crystal, system, theory, remark, result
"atomic N adsorbed on fluorinated anatase TiO2(101), with 5.2 terminal F and 5.2 bridging F per nm²", at an adsorbate coverage of 0.86 per square nanometre, ωB97M-V//r²SCAN+rVV10, not checked against measurements; a bond of the surface opens, adsorption energy (negative if bound) -0.71 eV; adsorption energy (against half a free N2 molecule) 4.30 eV
NH3 on a-SiO2 with 2.1 Me3SiO and 2.1 OH per nm², "non-dissociative adsorption, θ = 0.69 nm⁻²", rev-vdW-DF2//r²SCAN+rVV10, "not checked against measurements; distant slab atoms move, so it may depend on the cell's size; one small patch, and a learned potential made the glass; the surface is metastable, as it has a lower form", adsorption energy (negative if bound) -0.60 eV
"adsorbed HCOOH on the hydroxylated (-111) surface of monoclinic ZrO2, with 4.5 bridging OH groups per nm²", "non-dissociative adsorption, θ = 0.75 nm⁻²", RPBE-D3//r²SCAN+rVV10, "not checked against measurements; at best metastable, as a reacted form is lower in r2SCAN+rVV10; a bond of the surface opens", adsorption energy (negative if bound) -0.52 eV
"ZnMe2 adsorbed on fluorinated bixbyite In2O3(111), with 10.1 F per nm²", "non-dissociative adsorption, θ = 0.56 nm⁻²", rev-vdW-DF2//r²SCAN+rVV10, "not checked against measurements; its spin isn't that in which it was relaxed; the gap nearly closes, so it's sensitive to the cell and method; one of several forms of this termination; at best metastable, as a reacted form is lower in r2SCAN+rVV10", adsorption energy (negative if bound) -0.88 eV
Si2H6 adsorbed on bare amorphous InGaZnO4, "coverage 0.86 per nm², intact", r²SCAN+rVV10, "not checked against measurements; one small patch, and a learned potential made the glass; at best metastable, as a reacted form is lower in r2SCAN+rVV10", adsorption energy (negative if bound) -0.95 eV
HBr on clean Mo(110), "non-dissociative adsorption, θ = 0.89 nm⁻²", RPA@PBEsol//r²SCAN+rVV10, "not checked against measurements; at best metastable, as a reacted form is lower in r2SCAN+rVV10", adsorption energy (negative if bound) -0.33 eV
Al(CH3)2Br on Al/Sc-terminated Al3Sc(111), -, optB88-vdW//rev-vdW-DF2, "the same calculation in rev-vdW-DF2 missed its lab check; some starts fell apart, so it may be short-lived", "adsorption energy (negative if bound) -1.52 eV; formation energy (against Al(s), HBr(g), CH4(g) and H2(g)) -1.58 eV"
"atomic N adsorbed on fluorinated monoclinic HfO2(001), with 7.6 bridging F per nm²", at an adsorbate coverage of 0.95 per square nanometre, ωB97M-V//r²SCAN+rVV10, "not checked against measurements; one of several forms of this termination; the surface is metastable, as it has a lower form; a bond of the surface opens", adsorption energy (negative if bound) -1.39 eV; adsorption energy (against half a free N2 molecule) 3.62 eV
"SF4 on clean NiSi(010) (Pnma setting, b the shortest axis)", "non-dissociative adsorption, θ = 0.89 nm⁻²", r²SCAN+rVV10, "not checked against measurements; the thin slab distorts; the surface is metastable, as it has a lower form; at best metastable, as a reacted form is lower in r2SCAN+rVV10", adsorption energy (negative if bound) -1.37 eV
"1,3-dimethylimidazol-2-ylidene adsorbed on amorphous Si3N4 with 4.3 NH2 and 4.3 NH per nm²", "coverage 0.86 per nm², intact", r²SCAN+rVV10, "not checked against measurements; one small patch, and a learned potential made the glass; the surface is metastable, as it has a lower form", adsorption energy (negative if bound) -0.90 eV
AlI3 adsorbed on Al/Co-terminated CoAl(110), -, rev-vdW-DF2, this method missed its lab check; an adsorbate has partly split, "adsorption energy (negative if bound) -3.56 eV; formation energy (against Al(s), HI(g) and H2(g)) -6.27 eV"
"GaEt3 adsorbed on hydroxylated rutile SnO2(110), with 4.7 terminal OH and 4.7 bridging OH per nm²", "non-dissociative adsorption, θ = 0.78 nm⁻²", HSE06-D3//r²SCAN+rVV10, "not checked against measurements; the gap nearly closes, so it's sensitive to the cell and method; depends on the slab's thickness; at best metastable, as a reacted form is lower in r2SCAN+rVV10", adsorption energy (negative if bound) -1.08 eV
PF3 adsorbed on Pt(111), -, rev-vdW-DF2, this method missed its lab check, "adsorption energy (negative if bound) -1.74 eV; formation energy (against HF(g), PH3(g) and H2(g)) -3.14 eV"
(dimethylamino)trimethylsilane adsorbed on clean Ni(111), "non-dissociative adsorption, θ = 1.20 nm⁻²", vdW-DF2, the same calculation in r2SCAN+rVV10 missed its lab check, adsorption energy (negative if bound) -0.64 eV
N2H4 adsorbed on F-precovered Ir(111) with 11.6 F atoms per nm², lateral cell area: 1.03 nm², r²SCAN+rVV10//rev-vdW-DF2, the same calculation in rev-vdW-DF2 missed its lab check on clean surfaces, adsorption energy (negative if bound) -4.68 eV; change in adsorption energy from the clean surface (positive if weaker) -2.69 eV
CH3CHCH2 adsorbed on the Ru(10-11) surface, -, optB88-vdW//rev-vdW-DF2, the same calculation in rev-vdW-DF2 missed its lab check, adsorption energy (negative if bound) -1.52 eV; formation energy (against CH4(g) and H2(g)) 1.28 eV